Calculated properties

* In4NAs3 [Pmm2, No. 25], -1% equibiaxial strain in (010): LDA lattice constant a 4.013 Å, lattice parameter b 8.287 Å, c-axis length 5.640 Å, D_calc 6.180 g/cc, mean NN distance 2.376 Å, shortest bond length from As to its first coordination sphere 2.555 Å
* CdGe2Te3 [P-3m1]: r2SCAN lattice constant a 4.271 Å, c-axis length 10.33 Å, D_calc 6.521 g/cc, mean NN distance 2.999 Å